Computed values

Σ27(552) boundary in molybdenum
functional: r²SCAN (VASP, on a learned potential's structure, cutoff ev: 450, mesh ang: 32, semicore: True)
grain boundary formation energy: 2.263 J m-2

a Σ11(332) grain boundary in Cu
functional: PET-MAD (a learned potential, grain ang: 24, relaxed ang: 18)
grain boundary formation energy: 0.755 J m-2
GB excess volume: 0.235 Å

a (11-21) grain boundary in Ru
functional: r²SCAN
grain boundary formation energy: 1.019 J m-2
GB excess volume: 0.0537 Å
RA product: 0.409 fΩ m²